Computed values

crystal	symmetry	system	theory	result
VN	P6$_3$/mmc	(0001) in-plane biaxial strain of -3%	PET-OMat-S (machine-learned potential)	softest optical mode frequency at q = 0 (negative if unstable) 249.4 cm-1
beta-SrCN$_2$	-	-	DFT (r2SCAN)	softest optical mode frequency at q = 0 (negative if unstable) 207.0 cm-1
Zn$_3$SeTe$_2$	Imm2	-	DFT-PBEsol	softest optical mode frequency at q = 0 (negative if unstable) 57.25 cm-1
zinc-blende InP	F-43m	uniaxially strained by -2% along [110]	DFT-PBE	softest optical mode frequency at q = 0 (negative if unstable) 283.7 cm-1
Ta$_2$Cl	C2/m	-	SevenNet-l3i5 (machine-learned potential)	softest optical mode frequency at q = 0 (negative if unstable) -95.82 cm-1
MgSnN$_2$	R3m	-	DFT (LDA)	softest optical mode frequency at q = 0 (negative if unstable) 114.7 cm-1
Nb5CN4	R-3m	-	PET-MAD-S 1.6 (machine-learned potential)	softest optical mode frequency at q = 0 (negative if unstable) 84.53 cm-1
wurtzite GaAs	P63mc	+1.5% biaxial strain in the (0001) plane	DFT-PBEsol	softest optical mode frequency at q = 0 (negative if unstable) 53.30 cm-1
RuSe$_2$	Pnnm	-	DFT-PBE	softest optical mode frequency at q = 0 (negative if unstable) 122.9 cm-1
akimotoite (MgSiO3)	R-3	-	PW91	softest optical mode frequency at q = 0 (negative if unstable) 267.2 cm-1
4H-Ag	P63/mmc	+1.5% uniaxial strain along [1-100]	EAM (force field)	softest optical mode frequency at q = 0 (negative if unstable) 49.05 cm-1
Pb$_2$NbSnO$_6$	P4/mmm	-	SevenNet-l3i5 (machine-learned potential)	softest optical mode frequency at q = 0 (negative if unstable) -67.03 cm-1
Zn$_2$SSe	P3m1	(0001) in-plane biaxial strain of +1%	DFT-PBEsol	softest optical mode frequency at q = 0 (negative if unstable) 57.78 cm-1; ε$_∞$ (isotropic average) 6.619
Ga$_2$NAs	P-4m2	[100]–[001] shear strain: +3.38%	PET-OMAD-S (machine-learned potential)	softest optical mode frequency at q = 0 (negative if unstable) 110.2 cm-1
LuAgV$_4$O$_{12}$	P-1	-	DFT-PBEsol	softest optical mode frequency at q = 0 (negative if unstable) 66.33 cm-1
MgI$_2$	R-3m	(0001) in-plane biaxial strain of +3%	DFT (LDA)	softest optical mode frequency at q = 0 (negative if unstable) 64.75 cm-1